DFT results

crystal, symmetry, system, theory, result, observed
Ba3Sb2P4, #2, -, r²SCAN, density 4.43 g/cc; energy relative to competing phases 94 meV/atom; atomization energy per atom 3.63 eV/atom; density of states at the Fermi level 0.07 per eV per atom, -
InSbO3, #14, -, r2SCAN+rVV10, density 5.94 g/cc; energy relative to competing phases 136 meV/atom; atomization energy per atom 4.34 eV/atom, -
YPtGe, Imm2, -, r²SCAN, density 10.12 g/cc; energy relative to competing phases 25 meV/atom; atomization energy per atom 5.77 eV/atom; density of states at the Fermi level 0.61 per eV per atom, -
ErHfZnSi2, #12, -, r²SCAN, density 8.63 g/cc; energy relative to competing phases 80 meV/atom; density of states at the Fermi level 0.30 per eV per atom, -
Fe2Sc2Sb2O9, #55, -, r2SCAN+U+rVV10, density 4.59 g/cc, -
Cu2Be2O5, C2, -, r²SCAN, density 4.81 g/cc; energy relative to competing phases 76 meV/atom; atomization energy per atom 4.88 eV/atom, -
Nb3VSe8, #160, -, r2SCAN+rVV10, density 6.01 g/cc; energy relative to competing phases 8 meV/atom; atomization energy per atom 4.87 eV/atom; density of states at the Fermi level 0.23 per eV per atom, -
PaHfW, P3m1, -, r²SCAN, density 16.24 g/cc; atomization energy per atom 6.68 eV/atom; density of states at the Fermi level 1.227 per eV per atom, -
MoSn3As6, #65, -, r2SCAN+rVV10, density 6.86 g/cc; energy relative to competing phases 55 meV/atom; atomization energy per atom 3.57 eV/atom; density of states at the Fermi level 0.30 per eV per atom, -
Cr4Si3, P-31m, -, r²SCAN, density 5.64 g/cc; energy relative to competing phases 103 meV/atom; atomization energy per atom 4.11 eV/atom; density of states at the Fermi level 0.50 per eV per atom, -
Ag3PO4, #15, nonmagnetic calculation, r2SCAN+rVV10, density 6.41 g/cc; atomization energy per atom 4.31 eV/atom, "Ag3PO4 (cubic, P-43n): density 6.37 g/cm³ (298 K)"
InGaO, Pmma, -, r²SCAN, density 6.03 g/cc; energy relative to competing phases 221 meV/atom; atomization energy per atom 3.65 eV/atom; density of states at the Fermi level 0.19 per eV per atom, -